orthorhombic NiGe, uniaxial strain ε = +2% along [001] / HSEsol / computed band gap: 0.00 eV
Zr2AuB2 in Cmmm, with the lattice vectors of Ti2AuB2 / r2SCAN / phonon-limited resistivity at 300 K: 13.7 μΩ cm
TaVIr2O8 in Immm, -0.5% equibiaxial strain in (001) / N12 / net magnetic moment: 0.00 μB/atom
Tl2H2I3Br in Fmm2, (001) in-plane biaxial strain of +1%, no out-of-plane cell relaxation / HSE06 / mean distance to the nearest neighbour: 2.255 Å / shortest distance from H to its first shell of neighbours: 1.517 Å / longest distance from H to its first shell of neighbours: 1.905 Å
Cs2MgSnTe4 in I-42m / rMS-RPBEl / mean electron effective mass: 0.76 m_e
LiCoNiGe in F-43m / LDA / volume: 10.5 Å³/atom
InAl4Sb5 in I-4 / HSE06 / computed smallest direct gap: 1.803 eV
InGa2Sb2As in Imm2 / PET-OMAD-S (machine-learned potential) / shear modulus (Hill average): 25.51 GPa / Young's modulus (Hill average): 65.37 GPa / Poisson's ratio (Hill average): 0.281 / Vickers hardness (empirical estimate): 3.852 GPa / longitudinal speed of sound in a polycrystal: 3.871 km/s / transverse speed of sound in a polycrystal: 2.135 km/s
PtIrAl2 in Fm-3m / LDA / density of states within about 0.2 eV of the Fermi level: 0.598 states/eV per atom / mean Fermi velocity: 5.110 10⁵ m/s
InCrO2 in R-3m, +1.5% equibiaxial strain in (11-20) / PBEsol+SOC / density of states within about 0.2 eV of the Fermi level: 0.320 states/eV per atom / largest spin moment on one atom: 2.779 μB / largest orbital moment on one atom, in size: 0.034 μB
BeCdSi2P4 in I-4 / r2SCAN / volume: 18.9 Å³/atom
In5P2Sb3 in R3m / r2SCAN / volume: 31.3 Å³/atom